Within PET-OMat-S (machine-learned potential), Ag2CdSnSe2Te2 [Ama2] is found to have a K0 of 36 GPa.
Co3Mn2Pd2Ni [P-4m2] was studied in MACE-MPA-0 (machine-learned potential), where its K0 equals 144 GPa.
Within PET-OMat-S (machine-learned potential), Pt2Ni3Si4 [P3m1] is found to have a K0 of 148 GPa.
Hf6MnAs2 [P-62m] was studied in PET-OMat-S (machine-learned potential), where its K0 equals 129 GPa.
PdGa [Pm-3m] was studied in DFT-LDA, where its K0 equals 176 GPa.
Within PET-OMat-S (machine-learned potential), potassium hexafluorozirconate (K2ZrF6) [P-62m] is found to have a K0 of 49 GPa.
Ti2Cu2Co2ZnAl [P-4m2] (in the Ti2Ir2Co2ZnAl lattice) was studied in DFT (PBEsol), where its K0 equals 140 GPa.
Within SevenNet-l3i5 (machine-learned potential), Zr3Fe2Ni [I4/mmm] is found to have a K0 of 152 GPa.
Experimentally, Ni3Al (Pm-3m) has a bulk modulus of 179 GPa (from single-crystal elastic moduli). D022-type trinickel aluminide was studied in BEEF-vdW, where its K0 equals 172 GPa.
Within PET-OMat-S (machine-learned potential), V2In2C [P63/mmc] is found to have a K0 of 109 GPa.
Within EAM (force field), Au5Ni4 [C2/m] is found to have a K0 of 145 GPa.
InCu2Sn4 [R-3m] was studied in PET-OMat-S (machine-learned potential), where its K0 equals 53 GPa.
Within PET-OMat-S (machine-learned potential), Ga2CrTeO8 [Cmmm] is found to have a K0 of 178 GPa.
Pd8AgAu [P2/m] was studied in EAM (force field), where its K0 equals 179 GPa.
Within EAM (force field), ZrPt5Cu2 [I4/mmm] is found to have a K0 of 180 GPa.
Within HSE06 hybrid DFT, HfAgGe2 [P4/nmm] is found to have a K0 of 118 GPa.
Ce2PdGe [P21/m] was studied in MACE-MPA-0 (machine-learned potential), where its K0 equals 62 GPa.
Within MACE-MPA-0 (machine-learned potential), Sc2FeGa4Ge2 [I4/mmm] is found to have a K0 of 88 GPa.
Within PET-OMat-S (machine-learned potential), Rh2Ni3 [Immm] is found to have a K0 of 196 GPa.
Mg2NiCu3 [R-3m] was studied in EAM (force field), where its K0 equals 113 GPa.
ScTi4In5 [P4/mmm] was studied in PET-OMat-S (machine-learned potential), where its K0 equals 85 GPa.
Sc4AsSe3 [I4/mmm] was studied in SevenNet-0 (machine-learned potential), where its K0 equals 75 GPa.
ordered Nb2.5Ta0.5W2 [P4/mmm] was studied in r2SCAN meta-GGA, where its K0 equals 227 GPa.
Gd2Zn2In [P4/mbm] was studied in r2SCAN meta-GGA, where its K0 equals 66 GPa.